{"formula": "tetragonal HfNbNi₂Si₄", "sg": "P4mm", "xc": "DFT-PBEsol", "density of states within about 0.4 eV of the Fermi level [states/eV per atom]": 0.591}
{"formula": "orthorhombic RuNi₃Pt₂", "sg": "Amm2", "xc": "DFT-PBEsol", "density of states within about 0.4 eV of the Fermi level [states/eV per atom]": 1.606, "spin polarisation near the Fermi level [%]": -25.70, "largest spin moment on one atom [μB]": 0.782, "energy of mixing from RuNi5 and RuPt5 in the Amm2 structure [meV/atom]": -49.78}
{"formula": "monoclinic La₅Ga₂", "sg": "C2/c", "xc": "DFT-r2SCAN", "density of states within about 0.4 eV of the Fermi level [states/eV per atom]": 1.130}
{"formula": "cubic BaAuGa", "sg": "P2₁3", "xc": "DFT-HSE06", "density of states within about 0.4 eV of the Fermi level [states/eV per atom]": 0.305}
{"formula": "tetragonal UCu₂Si₂", "sg": "I4/mmm", "case": "Sr_U, site fraction 1/5", "xc": "DFT-PBEsol", "density of states within about 0.4 eV of the Fermi level [states/eV per atom]": 1.134, "spin polarisation near the Fermi level [%]": 69.21, "net spin moment of the cell [μB]": 8.8, "largest spin moment on one atom [μB]": 1.903}
{"formula": "tetragonal BaPd₄BiP₂", "sg": "P4/mmm", "case": "Pb_Bi, site fraction 1/4", "xc": "DFT-PBEsol", "density of states within about 0.4 eV of the Fermi level [states/eV per atom]": 0.644}
{"formula": "orthorhombic LiLaGe₂", "sg": "Pnma", "case": "neutral V_Li, supercell of 32 atoms", "xc": "HSE12s", "density of states within about 0.4 eV of the Fermi level [states/eV per atom]": 0.221}
{"formula": "rhombohedral Zr₃TaS₈", "sg": "R3̄m", "case": "neutral Cᵢ, supercell of 24 atoms", "xc": "rVV10", "density of states within about 0.4 eV of the Fermi level [states/eV per atom]": 0.285}
{"formula": "monoclinic Ba₅LaO₆", "sg": "C2/m", "xc": "r²SCAN+D3(BJ)", "density of states within about 0.4 eV of the Fermi level [states/eV per atom]": 0.193}
{"formula": "MoCrP4", "sg": "Cm", "xc": "HSEsol", "density of states within about 0.4 eV of the Fermi level [states/eV per atom]": 0.130}
{"formula": "orthorhombic W₂TiMoTe₈", "sg": "Pmm2", "xc": "DFT-r2SCAN", "density of states within about 0.4 eV of the Fermi level [states/eV per atom]": 0.415}
{"formula": "rock-salt InAs", "sg": "Fm-3m", "case": "Bi substituting for In, 1 in 16", "xc": "DFT-PBEsol", "density of states within about 0.4 eV of the Fermi level [states/eV per atom]": 0.521}
{"formula": "monoclinic ZrSn₃Te₈", "sg": "P2/m", "xc": "rev-vdW-DF2", "density of states within about 0.4 eV of the Fermi level [states/eV per atom]": 0.576}
{"formula": "tetragonal Ta₂Co", "sg": "I4/mcm", "case": "Bi_Ta, site fraction 1/16", "xc": "r²SCAN+SOC", "density of states within about 0.4 eV of the Fermi level [states/eV per atom]": 0.879}
{"formula": "Ta15Nb", "sg": "Cmmm", "case": "Mo substituting for Ta (site 2 of 7), 1 in 45", "xc": "optB88-vdW", "density of states within about 0.4 eV of the Fermi level [states/eV per atom]": 1.339}
{"formula": "cubic TiIrCo₄", "sg": "F4̄3m", "xc": "WC", "density of states within about 0.4 eV of the Fermi level [states/eV per atom]": 1.287, "spin polarisation near the Fermi level [%]": -53.31, "largest spin moment on one atom [μB]": 1.528}
{"formula": "monoclinic TiSn₂PtSe₈", "sg": "P2/m", "case": "neutral V_Se (next to 1 Sn and 2 Ti), supercell of 24 atoms", "xc": "SOGGA11", "density of states within about 0.4 eV of the Fermi level [states/eV per atom]": 0.206}
{"formula": "hexagonal Ta₃Bi₂S₆", "sg": "P6₃/mcm", "case": "Fe_Bi, site fraction 1/8", "xc": "DFT-PBEsol", "density of states within about 0.4 eV of the Fermi level [states/eV per atom]": 0.368, "spin polarisation near the Fermi level [%]": -15.11, "net spin moment of the cell [μB]": 2.329, "largest spin moment on one atom [μB]": 2.273}
{"formula": "MgCoGe", "sg": "P4/nmm", "case": "Rh substituting for Co, 1 in 8", "xc": "DFT-HSE06", "density of states within about 0.4 eV of the Fermi level [states/eV per atom]": 0.302}
{"formula": "monoclinic WTi₃O₈", "sg": "C2", "xc": "DFT-HSE06", "remark": "doubtful: the cells may be in different spin or electronic states, so their differences needn't come from the stated change", "density of states within about 0.4 eV of the Fermi level [states/eV per atom]": 0.159, "spin polarisation near the Fermi level [%]": 82.47, "largest spin moment on one atom [μB]": 0.545}
{"formula": "cubic ScIrNiIn", "sg": "F4̄3m", "xc": "optB88-vdW", "density of states within about 0.4 eV of the Fermi level [states/eV per atom]": 0.593}
{"formula": "tetragonal Hf₃ScGe₄Sb₄", "sg": "I4mm", "xc": "DFT-PBEsol", "remark": "doubtful", "density of states within about 0.4 eV of the Fermi level [states/eV per atom]": 0.390}
{"formula": "hexagonal Zr₅NiSb₃", "sg": "P6₃/mcm", "case": "Co_Ni, site fraction 1/4", "xc": "HISS", "remark": "doubtful: the cells may be in different spin or electronic states, so their differences needn't come from the stated change", "density of states within about 0.4 eV of the Fermi level [states/eV per atom]": 0.461}
{"formula": "rhombohedral Cu₄Zn₃", "sg": "R3̄", "case": "Ga_Zn, site fraction 1/12", "xc": "DFT-r2SCAN", "density of states within about 0.4 eV of the Fermi level [states/eV per atom]": 0.254}
{"formula": "hexagonal MgYZn₄", "sg": "P6/mmm", "case": "neutral Mgᵢ, supercell of 36 atoms", "xc": "LDA (VWN)", "density of states within about 0.4 eV of the Fermi level [states/eV per atom]": 0.471}
{"formula": "cubic Ir₂ZnGa", "sg": "Fm3̄m", "xc": "HISS", "remark": "doubtful", "density of states within about 0.4 eV of the Fermi level [states/eV per atom]": 0.202}
{"formula": "tetragonal ordered CaIn₀.₅Ga₀.₅N", "sg": "P4mm", "case": "Yb_Ca (site 1 of 2), site fraction 1/8", "xc": "DFT-PBEsol", "remark": "doubtful: a missing or small moment may come from starting with too little spin, or none", "density of states within about 0.4 eV of the Fermi level [states/eV per atom]": 0.697}
{"formula": "trigonal TaWSe₂Te₂", "sg": "P3m1", "case": "As_Se (site 2 of 4), site fraction 1/12", "xc": "r²SCAN+rVV10+SOC", "density of states within about 0.4 eV of the Fermi level [states/eV per atom]": 0.370}
{"formula": "trigonal Ti₃AgS₆", "sg": "P3̄1c", "case": "neutral Tiᵢ, supercell of 40 atoms", "xc": "DFT-PBEsol", "density of states within about 0.4 eV of the Fermi level [states/eV per atom]": 0.522}
{"formula": "tetragonal ordered MgIn₀.₈Ga₀.₂", "sg": "P4/mmm", "case": "Cd_In (site 2 of 2), site fraction 1/16", "xc": "r²SCAN+rVV10+SOC", "density of states within about 0.4 eV of the Fermi level [states/eV per atom]": 0.349}
{"formula": "orthorhombic CsUCuSe₃", "sg": "Cmcm", "xc": "DFT-PBEsol", "density of states within about 0.4 eV of the Fermi level [states/eV per atom]": 0.997, "spin polarisation near the Fermi level [%]": 98.39, "largest spin moment on one atom [μB]": 1.875}
{"formula": "orthorhombic Ca₂CuO₃", "sg": "Immm", "case": "Ga_Cu, site fraction 1/5", "xc": "rev-vdW-DF2", "density of states within about 0.4 eV of the Fermi level [states/eV per atom]": 0.154}